ωB97X-D3(BJ) predicts that the gas-phase oxidative addition Mo(CH2CHCH2)Cp(CO) + H2 → MoH2(CH2CHCH2)Cp(CO) has a reaction entropy at 298 K and 1 bar of -129.4 J/(mol K) and a zero-point contribution to the reaction enthalpy of 19.0 kJ/mol. ωB97X-D3(BJ) gives WCl6 + HI → WCl5I + HCl (gas-phase protonolysis) a reaction entropy at 298 K and 1 bar of 13.9 J/(mol K) and a zero-point contribution to the reaction enthalpy of 1.4 kJ/mol.